DFT results

Crystal  Space group  Case  Method  Result
Ag3Al5  Pmmm  on the lattice of Ag3Sn5  optB88-vdW  density of states within about 0.2 eV of the Fermi energy 0.454 states/eV per atom
hcp Pt  P63/mmc  -  SCAN+rVV10  density of states within about 0.2 eV of the Fermi energy 1.304 states/eV per atom
NbPt  P2/m  +3.38% shear strain between [001] and [010]  DFT (PBEsol)  density of states within about 0.2 eV of the Fermi energy 0.564 states/eV per atom; energy relative to the unstrained structure 5.601 meV atom⁻¹; shear stress τ 3.325 GPa
Pd2AuAl  P4/mmm, #123  -  AM05  density of states within about 0.2 eV of the Fermi energy 0.316 states/eV per atom; Fermi velocity averaged over the Fermi surface 8.179 10⁵ m/s; Voigt–Reuss–Hill shear modulus 51.93 GPa; E_VRH 141.3 GPa; second-order elastic constant C11 224.9 GPa; second-order elastic constant C12 127.5 GPa